Calculated properties

With rev-vdW-DF2, we obtain for CrAlO2Cl2 (space group Pmm2) (uniaxial strain ε = -1.5% along [010]) a lattice parameter a of 3.171 Å, a unit-cell parameter b of 3.714 Å, a c lattice constant of 7.774 Å, a mass density of 3.299 g/cc, an average nearest-neighbor distance ⟨dNN⟩ of 2.047 Å and a minimum first-shell distance around Cl of 2.314 Å. With DFT (PBE), we obtain for Ru2PtNi (space group P4mm) (-2.4% biaxial strain in the (001) plane) a lattice parameter a of 2.632 Å, a c lattice constant of 7.648 Å, a mass density of 14.29 g/cc, an average nearest-neighbor distance ⟨dNN⟩ of 2.617 Å, a minimum first-shell distance around Ni of 2.605 Å and a maximum distance from Ni to its first-shell neighbors of 2.677 Å. With PBE+U, we obtain for K2Mn6O7 (space group P42/mnm) a lattice parameter a of 11.20 Å and a c lattice constant of 3.555 Å. Calculations on Sn4S2SeTe (space group C2/m) (+0.5% equibiaxial strain in (100)) with r2SCAN meta-GGA yield a lattice parameter a of 14.02 Å, a unit-cell parameter b of 4.271 Å, a c lattice constant of 7.359 Å, a mass density of 5.699 g/cc, an average nearest-neighbor distance ⟨dNN⟩ of 2.932 Å and a minimum first-shell distance around Te of 3.097 Å. Calculations on ordered In0.25Ga0.75Sb (space group R3m) with DFT (PBE) yield a lattice parameter a of 4.473 Å, a c lattice constant of 43.81 Å, a mass density of 5.322 g/cc and an average nearest-neighbor distance ⟨dNN⟩ of 2.709 Å. Calculations on Ti2CO2 (space group I-4m2) with PBE+D3(BJ) yield a lattice parameter a of 3.274 Å, a c lattice constant of 11.71 Å, a mass density of 3.697 g/cc, an average nearest-neighbor distance ⟨dNN⟩ of 1.880 Å, a minimum first-shell distance around Ti of 1.840 Å and a maximum distance from Ti to its first-shell neighbors of 2.040 Å. With DFT (PBE), we obtain for Sc4In3N7 (space group R-3m) (-2% biaxial strain in the (0001) plane) a lattice parameter a of 3.194 Å, a c lattice constant of 55.85 Å, a mass density of 6.283 g/cc, an average nearest-neighbor distance ⟨dNN⟩ of 2.258 Å, a minimum first-shell distance around In of 2.308 Å and a maximum distance from In to its first-shell neighbors of 2.313 Å. With DFT (PBEsol), we obtain for InFeNP (space group Pmm2) (+3% equibiaxial strain in (001)) a lattice parameter a of 3.497 Å, a unit-cell parameter b of 3.678 Å, a c lattice constant of 4.816 Å, a mass density of 5.782 g/cc, an average nearest-neighbor distance ⟨dNN⟩ of 2.034 Å and a minimum first-shell distance around Fe of 1.875 Å. Calculations on RuFeSi2 (space group P4/mmm) (pressure: 6 GPa) with DFT (PBE) yield a lattice parameter a of 2.846 Å, a c lattice constant of 5.663 Å, a mass density of 7.714 g/cc, an average nearest-neighbor distance ⟨dNN⟩ of 2.440 Å and an average of the 14 shortest interatomic distances from the Si site of 2.624 Å. Calculations on PrMnPb2 (space group P-62m) with DFT (PBE) yield a lattice parameter a of 12.67 Å and a c lattice constant of 4.900 Å. With DFT (PBEsol), we obtain for ordered In0.5Al0.5Sb (space group P-4m2) (-1.5% equibiaxial strain in (001)) a lattice parameter a of 4.406 Å, a c lattice constant of 6.402 Å, a mass density of 5.149 g/cc, an average nearest-neighbor distance ⟨dNN⟩ of 2.694 Å, a minimum first-shell distance around Al of 2.665 Å and a maximum distance from Al to its first-shell neighbors of 2.665 Å. Calculations on Ba2Fe4P3Br3 (space group Amm2) (uniaxial strain ε = +3% along [100]) with DFT (PBEsol) yield a lattice parameter a of 5.330 Å, a unit-cell parameter b of 7.634 Å, a c lattice constant of 13.11 Å, a mass density of 5.171 g/cc, an average nearest-neighbor distance ⟨dNN⟩ of 2.472 Å and a minimum first-shell distance around P of 2.232 Å. With PBE+D3(BJ), we obtain for ordered GaTe0.5Se0.5 (space group P-6m2) a lattice parameter a of 3.937 Å, a c lattice constant of 16.11 Å, a mass density of 5.314 g/cc, an average nearest-neighbor distance ⟨dNN⟩ of 2.512 Å, a minimum first-shell distance around Ga of 2.430 Å and a maximum distance from Ga to its first-shell neighbors of 2.641 Å. With DFT (PBE), we obtain for Ru3Co2Ga5 (space group R-3m) a lattice parameter a of 4.199 Å, a c lattice constant of 25.87 Å, a mass density of 9.704 g/cc, an average nearest-neighbor distance ⟨dNN⟩ of 2.513 Å, a minimum first-shell distance around Co of 2.473 Å and a maximum distance from Co to its first-shell neighbors of 2.952 Å. With DFT (PBEsol), we obtain for NaInB2C2 (space group P-3m1) a lattice parameter a of 2.821 Å, a c lattice constant of 9.433 Å, a mass density of 4.687 g/cc, an average nearest-neighbor distance ⟨dNN⟩ of 1.996 Å, a minimum first-shell distance around C of 1.629 Å and a maximum distance from C to its first-shell neighbors of 1.629 Å. With DFT (PBEsol), we obtain for CdTe (uniaxial strain ε = -1% along [111]) a lattice parameter a of 6.485 Å, a mass density of 5.847 g/cc, an average nearest-neighbor distance ⟨dNN⟩ of 2.804 Å, a minimum first-shell distance around Te of 2.804 Å, a maximum distance from Te to its first-shell neighbors of 2.809 Å and a strain averaged over the two transverse directions of 0.298 %. As measured, unstrained CdTe (F-43m) has a density of 5.86 g/cm³ (300 K). As measured, unstrained CdTe (zincblende, F-43m) has a = 6.481 Å (298 K). With DFT (PBEsol), we obtain for HfZrO4 (space group Pc) (at 10 GPa) a lattice parameter a of 4.975 Å, a unit-cell parameter b of 5.190 Å, a c lattice constant of 5.069 Å, a mass density of 8.549 g/cc, an average nearest-neighbor distance ⟨dNN⟩ of 2.044 Å and a minimum first-shell distance around Hf of 2.022 Å. Calculations on YScAlN3 (space group Imm2) (uniaxial strain ε = +2.4% along [001]) with r2SCAN meta-GGA yield a lattice parameter a of 3.147 Å, a unit-cell parameter b of 4.618 Å, a c lattice constant of 9.728 Å, a mass density of 4.765 g/cc, an average nearest-neighbor distance ⟨dNN⟩ of 2.171 Å and a minimum first-shell distance around Y of 2.312 Å. With DFT (PBE), we obtain for Ta2MoC3 (space group I4/mmm) a lattice parameter a of 3.138 Å, a c lattice constant of 13.37 Å, a mass density of 12.45 g/cc and an average nearest-neighbor distance ⟨dNN⟩ of 2.193 Å. With DFT (PBE), we obtain for rhombohedral Sb (space group R-3m) a lattice parameter a of 4.377 Å, a c lattice constant of 11.49 Å, a mass density of 6.363 g/cc, an average nearest-neighbor distance ⟨dNN⟩ of 2.954 Å, a minimum first-shell distance around Sb of 2.954 Å and a maximum distance from Sb to its first-shell neighbors of 3.417 Å. Experimentally, it has a = 4.31, c = 11.25 Å (rhombohedral) and a density of 6.62 g/cm³ (trigonal, 293 K). With r2SCAN meta-GGA, we obtain for Bi4AsO4I (space group C2/m) a lattice parameter a of 13.02 Å, a unit-cell parameter b of 3.916 Å, a c lattice constant of 8.253 Å, a mass density of 8.984 g/cc, an average nearest-neighbor distance ⟨dNN⟩ of 2.423 Å and a conventional-cell β of 104.6 deg. With DFT (PBEsol), we obtain for Zn2STe (space group R3m) (+0.8% biaxial strain in the (0001) plane) a lattice parameter a of 4.079 Å, a c lattice constant of 19.76 Å, a mass density of 5.081 g/cc, an average nearest-neighbor distance ⟨dNN⟩ of 2.407 Å, a minimum first-shell distance around Zn of 2.311 Å and a maximum distance from Zn to its first-shell neighbors of 2.623 Å. Calculations on ordered Hg0.5Zn0.5S (space group Cm) (uniaxial strain ε = +1.5% along [010]) with r2SCAN meta-GGA yield a lattice parameter a of 14.72 Å, a unit-cell parameter b of 4.027 Å, a c lattice constant of 9.572 Å, a mass density of 6.020 g/cc, an average nearest-neighbor distance ⟨dNN⟩ of 2.411 Å and a minimum first-shell distance around Hg of 2.515 Å. With r2SCAN meta-GGA, we obtain for Pb2ZrTiO6 (space group P4/mmm) (initial structure: P4/mmm) a lattice parameter a of 5.705 Å, a c lattice constant of 4.076 Å, a mass density of 8.129 g/cc, an average nearest-neighbor distance ⟨dNN⟩ of 2.156 Å and a d_min(Pb–any atom) of 2.853 Å.